{"formula": "CaMgZnAl", "sg": "F-43m", "xc": "r2SCAN", "enthalpy of formation [eV atom⁻¹]": -0.15}
{"formula": "KGdSe4", "sg": "P4/nbm", "xc": "r2SCAN+rVV10", "effective hole mass parallel to the ab plane [m_e]": 0.34, "c-axis hole effective mass [m_e]": 36}
{"formula": "Mn3Rh2Pt", "sg": "P-3m1", "xc": "r2SCAN", "density of states at the Fermi energy including spin-orbit interaction [per eV per atom]": 0.29, "cohesive energy E_c including the spin-orbit interaction [eV atom⁻¹]": 4.75}
{"formula": "Li3CeSc2Se6", "sg": "C2/m", "xc": "r2SCAN", "NN Li–Se separation [Å]": 2.69, "NN Sc–Se separation [Å]": 2.73, "NN Ce–Se separation [Å]": 2.92}
{"formula": "Sr2YWO6", "sg": "C2/m", "xc": "r2SCAN+U", "shear modulus of elasticity [GPa]": 61.4, "modulus of elasticity in tension [GPa]": 162, "Poisson's ratio σ": 0.32, "calculated density [g/cm³]": 6.44, "hydrostatic bulk modulus [GPa]": 148, "universal anisotropy index (5G_V/G_R + K_V/K_R − 6)": 0.78}
{"formula": "platinum pyrophosphate", "sg": "P21/c", "xc": "HSE06", "theoretical direct band gap [eV]": 3.35, "theoretical E_gap with SO coupling [eV]": 3.41, "theoretical spin-orbit-corrected direct band-gap energy [eV]": 3.41}
{"formula": "Ni4Sb", "sg": "Imma", "xc": "r2SCAN", "theoretical E_gap with SO coupling [eV]": 0.00}
{"formula": "Au7Al3", "sg": "P63mc", "xc": "r2SCAN", "real part of the relative permittivity at 633 nm": -12, "imaginary dielectric function ε_2(633 nm)": 20}